Formula, Space group, System, Theory, Remark, Substitution energy [eV]
ordered Si₀.₅Ge₀.₂₅Sn₀.₂₅, "I2₁2₁2₁, No. 24", "P substitutional on Si (next to 2 Ge and 2 Si), 1/16 substitution", r²SCAN, -, 0.45
Co₃RhSb₁₂, "R3̄, No. 148", "Bi substitutional on Sb (next to 1 Co, 1 Rh and 2 Sb), 1/24 substitution", r2SCAN+rVV10, doubtful: it includes the strain energy of another functional's geometry, 0.44